Calculated properties

At the PBEsol+DMFT level, the Y6Rh5Cu (010) surface (Cmmm) (t_film = 7.2 Å) shows a largest lasting moment of a d shell in the paramagnet of 0.052 μB, a largest instantaneous moment of a d shell of 1.183 μB and a mass enhancement of the quasiparticles of 1.040.